Calculated properties

When CsRbMgCrH6 (P3m1, no. 156) (spins antiparallel between neighbouring (0001) planes) is calculated with DFT-r2SCAN, the V/N is 16.8 A^3/atom.
We ran TM on ZrNbCN (Pmma, no. 51) (+0.5% (001) biaxial strain) and found that its V/N is 11.7 A^3/atom.
When MnCr2GeS6 (R3) (R3 order with 38% unlike pairs) is calculated with PET-OMat-S (machine-learned potential), the V/N is 17.3 A^3/atom.
We ran DFT-PBEsol on MgInF5 (C2/c, no. 15) and found that its V/N is 13.2 A^3/atom.
We ran PET-OMAD-S (machine-learned potential) on CaCu (Pm-3m) and found that its V/N is 21.4 A^3/atom.
We ran DFT-r2SCAN on Cu3In2Bi (Amm2) and found that its V/N is 19.7 A^3/atom.
We ran DFT-PBEsol on URh5Al2 (I4/mmm, no. 139) and found that its V/N is 14.4 A^3/atom.
When BaLuP2O8 (P-3m1, no. 164) (-1% (0001) biaxial strain) is calculated with HSE03+SOC, the V/N is 15.7 A^3/atom.